Simulation summary

compound & space group & functional & remark & result \\
\hline
orthorhombic SnAlPd$_4$ & #62 & r²SCAN & - & states at the Fermi level per eV per atom of its element (Pd 4d) 0.20; states at the Fermi level per eV per atom of its element (Al 3p) 0.35; states at the Fermi level per eV per atom of its element (Sn 5s) 0.094; states at the Fermi level per eV per atom of its element (Sn 5p) 0.37 \\
orthorhombic Al$_3$Nb$_{12}$Ta & #47 & r²SCAN & - & theoretical band gap 0.00 eV \\
orthorhombic Bi$_2$SeS$_2$ & #71 & r²SCAN+rVV10 & - & electron density of states mass 0.71 m_e; effective density of conduction states at 300 K 1.5e+19 per cm³; distance to the next conduction band 0.35 eV; hole mass 0.31 m_e; hole density of states mass 0.94 m_e; effective density of valence states at 300 K 2.3e+19 per cm³ \\
orthorhombic Ru$_5$Nb & #65 & r²SCAN & - & nearest neighbours (Ru–Ru) 2.61 Å; nearest neighbours (Nb–Ru) 2.70 Å \\
Cu4Au4Ge & I4/mmm & r²SCAN & - & permittivity at 633 nm (ε1) -15; permittivity at 633 nm (ε2) 11 \\
tetragonal PtHfBa & #129 & r²SCAN & - & unscreened plasma energy of free electrons 3.54 eV; least unscreened plasma energy over polarisations 3.18 eV; lowest plasmon 6.12 eV; plasmonic quality −ε1/ε2 at 633 nm 0.01; sunlight absorbed by an opaque piece 53 %; daylight through a 10 nm film 38 % \\
monoclinic TiDyO$_3$Cl & #12 & r²SCAN shifted to the HSE06 gap & 4f levels left out & onset of direct absorption at 1 per μm 4.95 eV; theoretical onset above band gap 0.03 eV; onset of direct absorption at 10 per μm 5.39 eV; direct absorption at 589 nm 0.00 per μm; efficiency of an ideal solar cell 0.5 μm thick by direct absorption 0.0 % \\
orthorhombic Al$_2$HfSc & #65 & r²SCAN & - & states at the Fermi level per eV per atom of its element (Sc 3d) 0.78; states at the Fermi level per eV per atom of its element (Hf 5d) 0.94; states at the Fermi level per eV per atom of its element (Al 3p) 0.25 \\
rhombohedral UFrBr$_6$ & #166 & HSE & - & theoretical least direct gap 2.77 eV \\
triclinic C$_{16}$H$_{13}$N$_3$O$_2$ & #2 & r²SCAN+rVV10 shifted to the HSE06 gap & - & refractive index at long wavelengths 1.84; electronic permittivity 3.39; refractive index at 589 nm 1.91; birefringence at long wavelengths 0.402; birefringence at 589 nm 0.475; Abbe number 13 \\
triclinic C$_9$H$_{12}$O$_4$ & #1 & r²SCAN+rVV10 & - & mean Bader charge (C) 0.39 e; mean Bader charge (H) 0.10 e; mean Bader charge (O) -1.17 e \\
trigonal PuScRbCl$_6$ & #163 & r²SCAN+rVV10 & - & volume 31.9 Å³ per atom \\
rhombohedral YTlS$_2$ & #166 & GW (G0W0 from r²SCAN) & - & theoretical band gap 2.55 eV \\
tetragonal AlRu$_5$W$_2$B$_2$ & #127 & r²SCAN & - & electrons per atom (filled shells, B 2p) 2.4; band centre from the Fermi level (filled shells, B 2p) -5.03 eV \\
orthorhombic TiMgCs$_2$Te$_4$ & #70 & r²SCAN+rVV10 & - & electrons per atom (filled shells, Cs 5p) 6.0; band centre from the valence band top (filled shells, Cs 5p) -8.48 eV; electrons per atom (filled shells, Ti 3d) 2.8; band centre from the valence band top (filled shells, Ti 3d) -1.64 eV; electrons per atom (filled shells, Te 5s) 1.8; band centre from the valence band top (filled shells, Te 5s) -10.22 eV \\
tetragonal Ga$_4$AuLa$_5$ & #123 & r²SCAN & - & resistivity times mean free path along worst axis 34.0 ×10⁻¹⁶ Ω m² \\
trigonal RhPbTlF$_6$ & #163 & r²SCAN & - & volume 18.9 Å³ per atom \\
YAg6Al6 & Immm & r²SCAN & - & states at the Fermi level 0.27 per eV per atom \\
CoTc2O8 & P-3m1 & r²SCAN+U+rVV10 & - & electron mass (in the ab plane) 5.2 m_e; electron mass (along c) 25 m_e \\
monoclinic Sn$_3$AsTe$_2$ & #15 & r²SCAN+rVV10 & - & resistivity times mean free path along worst axis 22.2 ×10⁻¹⁶ Ω m² \\
rhombohedral GaRuCo$_2$Sc$_4$ & #166 & r²SCAN & - & mean spins with what they induce (Co) 0.82 μB \\
hexagonal Ga$_3$PtCa$_3$Si$_2$ & #189 & r²SCAN & - & mean Bader charge (Ca) 1.34 e; mean Bader charge (Pt) -1.55 e; mean Bader charge (Ga) 0.06 e; mean Bader charge (Si) -1.32 e \\
Fe2TeSe3 & Pm & r²SCAN & - & formation energy -0.21 eV per atom \\
orthorhombic InAg$_2$SrGe & #44 & r²SCAN & metallic, and in good metals electrons carry most of the heat & bulk over shear modulus 2.36; longitudinal sound speed 3.66 km/s; transverse sound speed 1.91 km/s; mean sound speed 2.13 km/s; Debye temperature 222 K; minimum lattice thermal conductivity 0.51 W/(m K) \\